Calculated properties

[ωB97M-V//ωB97X-D3(BJ)] gaseous Ga(EtCp), name: (ethylcyclopentadienyl)gallium: C 2p share of the orbital emptied by vertical ionization = 87 %, Ga 4p share of the orbital emptied by vertical ionization = 7 %, root-mean-square radius of the orbital emptied by vertical ionization = 1.9 Å
[ωB97M-V//ωB97X-D3(BJ)] gaseous AlH2(iBu), name: dihydrido(isobutyl)aluminium: C 2p share of the orbital emptied by vertical ionization = 55 %, H 1s share of the orbital emptied by vertical ionization = 28 %, Al 3p share of the orbital emptied by vertical ionization = 13 %, root-mean-square radius of the orbital emptied by vertical ionization = 1.9 Å
[ωB97M-V//ωB97X-D3(BJ)] gaseous BeMe2, name: dimethylberyllium: C 2p share of the orbital emptied by vertical ionization = 84 %, C 2s share of the orbital emptied by vertical ionization = 6 %, share of the orbital emptied by vertical ionization that lies outside the free atoms' occupied shells = 7 %, root-mean-square radius of the orbital emptied by vertical ionization = 1.8 Å
[ωB97M-V//ωB97X-D3(BJ)] gaseous PhNMe2, name: N,N-dimethylaniline: C 2p share of the orbital emptied by vertical ionization = 54 %, N 2p share of the orbital emptied by vertical ionization = 37 %, H 1s share of the orbital emptied by vertical ionization = 8 %, root-mean-square radius of the orbital emptied by vertical ionization = 2.2 Å
[ωB97M-V//ωB97X-D3(BJ)] gaseous SiH3(iPr), name: isopropylsilane: C 2p share of the orbital emptied by vertical ionization = 51 %, H 1s share of the orbital emptied by vertical ionization = 26 %, Si 3p share of the orbital emptied by vertical ionization = 19 %, root-mean-square radius of the orbital emptied by vertical ionization = 1.8 Å
[ωB97M-V//ωB97X-D3(BJ)] gaseous SiEt2Cl2, name: dichlorodiethylsilane: C 2p share of the orbital emptied by vertical ionization = 55 %, Cl 3p share of the orbital emptied by vertical ionization = 23 %, H 1s share of the orbital emptied by vertical ionization = 10 %, Si 3p share of the orbital emptied by vertical ionization = 8 %, root-mean-square radius of the orbital emptied by vertical ionization = 2.2 Å
[ωB97M-V//ωB97X-D3(BJ)] gaseous Ir(MeCp)(C4H6), name: (butadiene)(methylcyclopentadienyl)iridium: C 2p share of the orbital emptied by vertical ionization = 48 %, Ir 5d share of the orbital emptied by vertical ionization = 44 %, H 1s share of the orbital emptied by vertical ionization = 5 %, root-mean-square radius of the orbital emptied by vertical ionization = 1.9 Å
[ωB97M-V//ωB97X-D3(BJ)] gaseous Al(vinyl)3, name: trivinylaluminium: C 2p share of the orbital emptied by vertical ionization = 65 %, H 1s share of the orbital emptied by vertical ionization = 18 %, Al 3p share of the orbital emptied by vertical ionization = 10 %, C 2s share of the orbital emptied by vertical ionization = 6 %, root-mean-square radius of the orbital emptied by vertical ionization = 2.1 Å
[ωB97M-V//ωB97X-D3(BJ)] gaseous PdH(acac), name: (acetylacetonato)hydridopalladium: C 2p share of the orbital emptied by vertical ionization = 55 %, O 2p share of the orbital emptied by vertical ionization = 36 %, Pd 4d share of the orbital emptied by vertical ionization = 5 %, root-mean-square radius of the orbital emptied by vertical ionization = 1.8 Å
[ωB97M-V//ωB97X-D3(BJ)] gaseous CuCp(N2), name: (cyclopentadienyl)(dinitrogen)copper: C 2p share of the orbital emptied by vertical ionization = 80 %, Cu 3d share of the orbital emptied by vertical ionization = 15 %, root-mean-square radius of the orbital emptied by vertical ionization = 1.9 Å
[ωB97M-V//ωB97X-D3(BJ)] gaseous InCpMe2, name: (cyclopentadienyl)dimethylindium: C 2p share of the orbital emptied by vertical ionization = 93 %, root-mean-square radius of the orbital emptied by vertical ionization = 2.1 Å
[ωB97M-V//ωB97X-D3(BJ)] gaseous ZnEtCl, name: chloro(ethyl)zinc: C 2p share of the orbital emptied by vertical ionization = 60 %, Cl 3p share of the orbital emptied by vertical ionization = 13 %, H 1s share of the orbital emptied by vertical ionization = 12 %, Zn 4s share of the orbital emptied by vertical ionization = 10 %, share of the orbital emptied by vertical ionization that lies outside the free atoms' occupied shells = 4 %, root-mean-square radius of the orbital emptied by vertical ionization = 1.9 Å
[ωB97M-V//ωB97X-D3(BJ)] gaseous AlMeF2, name: difluoro(methyl)aluminium: C 2p share of the orbital emptied by vertical ionization = 65 %, F 2p share of the orbital emptied by vertical ionization = 14 %, Al 3s share of the orbital emptied by vertical ionization = 7 %, H 1s share of the orbital emptied by vertical ionization = 5 %, root-mean-square radius of the orbital emptied by vertical ionization = 1.5 Å
[ωB97M-V//ωB97X-D3(BJ)] gaseous Ru(chd)(CO)3, name: tricarbonyl(1,3-cyclohexadiene)ruthenium: C 2p share of the orbital emptied by vertical ionization = 46 %, Ru 4d share of the orbital emptied by vertical ionization = 33 %, C 2s share of the orbital emptied by vertical ionization = 9 %, O 2p share of the orbital emptied by vertical ionization = 6 %, root-mean-square radius of the orbital emptied by vertical ionization = 1.9 Å
[ωB97M-V//ωB97X-D3(BJ)] gaseous InF3(C2H4), name: (ethylene)trifluoroindium: C 2p share of the orbital emptied by vertical ionization = 65 %, F 2p share of the orbital emptied by vertical ionization = 31 %, root-mean-square radius of the orbital emptied by vertical ionization = 2.0 Å
[ωB97M-V//ωB97X-D3(BJ)] gaseous Co(allyl), name: (allyl)cobalt (remark: spin-contaminated): C 2p share of the orbital emptied by vertical ionization = 76 %, Co 3d share of the orbital emptied by vertical ionization = 16 %, share of the orbital emptied by vertical ionization that lies outside the free atoms' occupied shells = 6 %, root-mean-square radius of the orbital emptied by vertical ionization = 1.8 Å
[ωB97M-V//ωB97X-D3(BJ)] gaseous NiF(acac), name: (acetylacetonato)fluoronickel (remark: spin-contaminated): C 2p share of the orbital emptied by vertical ionization = 60 %, O 2p share of the orbital emptied by vertical ionization = 33 %, root-mean-square radius of the orbital emptied by vertical ionization = 1.7 Å
[ωB97M-V//ωB97X-D3(BJ)] gaseous (CH2SiH2)3, name: 1,3,5-trisilacyclohexane: C 2p share of the orbital emptied by vertical ionization = 46 %, H 1s share of the orbital emptied by vertical ionization = 29 %, Si 3p share of the orbital emptied by vertical ionization = 23 %, root-mean-square radius of the orbital emptied by vertical ionization = 2.4 Å
[ωB97M-V//ωB97X-D3(BJ)] gaseous AlH2(nPr), name: dihydrido(propyl)aluminium: C 2p share of the orbital emptied by vertical ionization = 56 %, H 1s share of the orbital emptied by vertical ionization = 27 %, Al 3p share of the orbital emptied by vertical ionization = 13 %, root-mean-square radius of the orbital emptied by vertical ionization = 1.8 Å
[ωB97M-V//ωB97X-D3(BJ)] gaseous PtMe3, name: trimethylplatinum: C 2p share of the orbital emptied by vertical ionization = 52 %, Pt 5d share of the orbital emptied by vertical ionization = 35 %, C 2s share of the orbital emptied by vertical ionization = 5 %, root-mean-square radius of the orbital emptied by vertical ionization = 1.9 Å
[ωB97M-V//ωB97X-D3(BJ)] gaseous NiCp2, name: bis(cyclopentadienyl)nickel: C 2p share of the orbital emptied by vertical ionization = 73 %, Ni 3d share of the orbital emptied by vertical ionization = 26 %, root-mean-square radius of the orbital emptied by vertical ionization = 2.1 Å
[ωB97M-V//ωB97X-D3(BJ)] gaseous InMe3(OMe2), name: (dimethyl ether)trimethylindium: C 2p share of the orbital emptied by vertical ionization = 76 %, In 5p share of the orbital emptied by vertical ionization = 10 %, H 1s share of the orbital emptied by vertical ionization = 5 %, C 2s share of the orbital emptied by vertical ionization = 5 %, root-mean-square radius of the orbital emptied by vertical ionization = 2.0 Å
[ωB97M-V//ωB97X-D3(BJ)] gaseous TiCpF3, name: (cyclopentadienyl)trifluorotitanium: C 2p share of the orbital emptied by vertical ionization = 80 %, Ti 3d share of the orbital emptied by vertical ionization = 10 %, F 2p share of the orbital emptied by vertical ionization = 7 %, root-mean-square radius of the orbital emptied by vertical ionization = 1.8 Å
[ωB97M-V//ωB97X-D3(BJ)] gaseous GeMe3(CH2tBu), name: trimethyl(neopentyl)germane: C 2p share of the orbital emptied by vertical ionization = 69 %, Ge 4p share of the orbital emptied by vertical ionization = 17 %, H 1s share of the orbital emptied by vertical ionization = 10 %, root-mean-square radius of the orbital emptied by vertical ionization = 2.1 Å